[hybrid DFT (HSE06)] missing O atom with H added, near the boundary of amorphous SiO₂ on amorphous InGaZnO₄ (model 2), in the amorphous SiO₂, 1.8 Å away from interface 2 (remark: one site in one model; includes a wider rearrangement of the stack; not checked against measurements): binding energy (positive if bound) relative to interstitial H 5.0 Å into the amorphous SiO2 (Fermi level at the CBM of amorphous InGaZnO4) = 1.39 eV